Simulation summary

transition-state theory on HSE06-D3(BJ)//r2SCAN+rVV10 run on amorphous SiO2 film surface with an areal OH density of 4.1/nm², reaction O-H* + Ru(EtCp)2 → O-Ru(EtCp)* + EtCpH (Ru(EtCp)2 = bis(ethylcyclopentadienyl)ruthenium) at a full inhibitor layer of butanoic acid (bound by nPrCOOH + OH* → C4H7O2* + H2O; 3.4 per nm²), 1.45 nm² cell, gas at 10 Pa (remark: not checked against measurements; a higher saddle may lie on the way; one patch of a glass that a learned potential made; the slab has a lower form; with estimated vibrations) finished: log10 of the net turnover frequency in s⁻¹ at 150 °C, neglecting competing reactions = -47.0, log10 of the net turnover frequency in s⁻¹ at 250 °C, neglecting competing reactions = -38.7, log10 of the net turnover frequency in s⁻¹ at 350 °C, neglecting competing reactions = -33.0